Simulation summary

Task: estimate the r2SCAN meta-GGA result for interstitial Na in α-quartz SiO2 in P3221 (net spin 1 μB at charge 0 and 0 μB at charge -1, in a metastable form at charge -1) (remark: one charge is never the lowest (negative U); from an extrapolated curve; such values missed their lab check).
Answer: E$_{rel}$ (q = -1, from the q = 0 geometry) 1.67 eV

Task: estimate the harmonic transition-state theory on RPBE//rev-vdW-DF2 result for the elementary step COH* + * → CO* + H* on Ru(0001).
Answer: log10(k$_f$/s⁻¹) at 200 °C 2.5, log10(k$_f$/s⁻¹) at 300 °C 4.3, log10(k$_f$/s⁻¹) at 400 °C 5.5 and log₁₀(k_−1/s⁻¹), reverse step, per site with θ = 1 for each reacting adsorbate, T = 300 °C -4.5

Task: estimate the PBEsol on HSE06 geometries result for the S-C pair ($\mathrm{S_{Si}}$–$\mathrm{C_{Si}}$) in c-Si (charge +1, spin 1/2, about C3v symmetry, nucleus: C with 3 Si at 1.91 Å, part of the defect and with the most spin) (remark: sensitive to the k-mesh; rough, as it's sensitive to the k-mesh).
Answer: A$_{iso}$(¹³C) 22.2 MHz and ¹³C anisotropic hyperfine parameter b (A∥ = a + 2b) 16.5 MHz

Q: What does HSE06 hybrid DFT give for N_O in a-InGaZnO$_4$ (at an O site originally bonded to Zn at 1.97 Å, Ga at 2.01 Å, In at 2.11 Å, In at 2.54 Å) (remark: a learned potential made the glass; not checked against measurements, and a related check on crystals missed; one site in one model)?
A: The energy of the oxygen vacancy filling reaction with half a molecule of N$_2$ (defect charge 0 unfilled and -1 filled, Fermi level at the conduction band minimum, negative if favoured) is 0.69 eV and the energy of the oxygen vacancy filling reaction with half a molecule of N$_2$ (defect charge +2 unfilled and -1 filled, Fermi level at the conduction band minimum, negative if favoured) is 0.24 eV.